First-principles data

* amorphous InGaZnO4 (cooled at 3 K/ps), O atom (bonded to 1 In and 2 Ga; 3.23 Å from the defect) at an O vacancy (charge +2; the missing O was bonded to 3 In; nearest metals In at 1.9 Å, In at 2.3 Å, In at 2.3 Å, Ga at 3.0 Å and Ga at 3.5 Å): HSE06 on r2SCAN geometries (remark: such values missed their lab check; a learned potential made the glass) quadrupole coupling C_Q of ¹⁷O 2.37 MHz
* amorphous 5:1:3 indium-gallium-zinc oxide, O atom (bonded to 4 Zn; 3.13 Å from the defect) at an O vacancy (charge +2; the missing O was bonded to 2 In and 2 Zn; nearest metals Zn at 2.3 Å, In at 2.6 Å, Zn at 2.8 Å, In at 2.8 Å and Ga at 3.1 Å): LAK on r2SCAN geometries (remark: such values missed their lab check; a learned potential made the glass; includes a lasting rearrangement of the glass) quadrupole coupling C_Q of ¹⁷O 1.91 MHz
* amorphous 4:2:3 indium-gallium-zinc oxide, O atom (bonded to 1 Ga and 3 Zn; 2.72 Å from the defect) at an O vacancy holding one H (charge -1; as H on metal; the missing O was bonded to 2 In and 2 Zn; nearest metals In at 2.1 Å, Zn at 2.2 Å, Zn at 2.3 Å, In at 2.4 Å and In at 2.8 Å): r2SCAN meta-GGA (remark: such values missed their lab check; a learned potential made the glass; it may ionize in a larger cell; metals trap two of the electrons, and in HSE06 such forms are almost never as stable as charge +1) quadrupole coupling C_Q of ¹⁷O -1.62 MHz, field-gradient asymmetry η 0.74
* amorphous 2:2:1 indium-gallium-zinc oxide, O atom (bonded to 1 In, 1 Ga and 1 Zn; 3.11 Å from the defect) at interstitial H (charge -1; as H on metal; nearest metals In at 1.7 Å, Ga at 2.5 Å, Ga at 2.6 Å, Zn at 3.2 Å and Ga at 3.3 Å): LAK on r2SCAN geometries (remark: such values missed their lab check; a learned potential made the glass; usually not the lowest form at this charge; includes a lasting rearrangement of the glass) quadrupole coupling C_Q of ¹⁷O 4.07 MHz